DFT results

crystal; space group; functional; result
SrLaZn4; Pmmm, no. 47; r2SCAN; "mean Bader basin volume V_Bader of Sr 19.9 Å^3; mean Bader basin volume V_Bader of La 25.0 Å^3; mean Bader basin volume V_Bader of Zn 24.7 Å^3"
CoSbS; P213; r²SCAN + SOC; "valence-band spin splitting 87 meV; conduction band spin-splitting energy 5 meV"
TlPbPS4; P21/m; r²SCAN+rVV10; "mean Bader basin volume V_Bader of Tl 30.0 Å^3; mean Bader basin volume V_Bader of Pb 23.4 Å^3; mean Bader basin volume V_Bader of P 9.8 Å^3; mean Bader basin volume V_Bader of S 27.9 Å^3"
Mg8RuSn2; Immm, no. 71; r2SCAN; "interband part of Im ε(ω) at a photon energy of 3 eV 20; interband part of Im ε(ω) at a photon energy of 5 eV 3.9"